PBEsol gives monoclinic Pd3AuIn [#15] a heat of formation of -0.37 eV per atom.